Computed values

C at the Si site near the interface of nitrided SiO2 over 4H-SiC(11-20) (4H-SiC, 2.3 Å in from interface 1, bonding 3 C + 1 N) was studied in TASK (remark: one site in one model; one charge is only metastable; the same calculation in HSE06 missed its lab check), where its +1/0 CTL referenced to the 4H-SiC VBM equals -0.50 eV and its -1/-2 CTL referenced to the 4H-SiC VBM equals 3.07 eV.